Simulation summary

Crystal & Method & Remark & ΔrE for separately adsorbed species [eV] \\
\hline
dissociation of adsorbed CH3NCCH2 into adsorbed CH3NCCH and H on Ru(10-11) & RPBE//rev-vdW-DF2 & not checked against measurements & -0.20 \\
dissociation of adsorbed CHCHCHCHCCC into adsorbed CCHCHCHCCC and H on Mo(110) & optB88-vdW//rev-vdW-DF2 & not checked against measurements & -0.43 \\